First-principles data

Task: estimate the rev-vdW-DF2 result for LiAg₂PCl₆ [No. 146].
Answer: calculated lowest direct bandgap 2.751 eV

Task: estimate the rev-vdW-DF2 result for C₃₆H₃₂O₄ [No. 2] (under an applied pressure of 2 GPa).
Answer: calculated lowest direct bandgap 3.300 eV

Q: What does DFT-PBEsol give for CdHg₃Zn₃Te₇ [No. 160] (-1.2% biaxial strain parallel to (0001))?
A: The energy relative to the unstrained structure is 2.440 meV atom⁻¹ and the average in-plane stress (σ_xx + σ_yy)/2 (tensile > 0) is -0.983 GPa.

Task: estimate the DFT-r2SCAN result for BVO [No. 63] (remark: doubtful: two programs disagree under PBEsol).
Answer: extinction coefficient at 193 nm 1.656

Task: estimate the DFT-PBEsol result for delafossite YCuO2 [R-3m] (+2% biaxial strain in the (0001) plane).
Answer: orientationally averaged effective hole mass (harmonic average) 1.612 m0, energy relative to the unstrained structure 6.416 meV atom⁻¹ and average in-plane stress (σ_xx + σ_yy)/2 (tensile > 0) 3.719 GPa

Task: estimate the DFT (LDA) result for K₃SiF₇ [No. 127] (remark: doubtful: it includes the strain energy of another functional's geometry).
Answer: E_f -3.31 eV/atom

Q: What does HSE06+D3 give for Sc₂CI₂ [No. 166] (C2/m starting geometry)?
A: The mass density is 5.063 g cm⁻³, the average nearest-neighbor distance ⟨d_NN⟩ is 2.613 Å, the a-axis length is 3.632 Å, the c-axis length is 30.64 Å and the shortest distance between scandium and a neighbouring atom is 2.405 Å.

Q: What does DFT-PBEsol give for RuNi3Cu4 [Cmm2] (+1.12% shear strain between [010] and [100])?
A: The magnetic moment per atom is 0.13 μB/atom.